Task: estimate the PBEsol result for monoclinic Cu5Co2Ni5 (C2/m).
Answer: volume 10.8 A^3/atom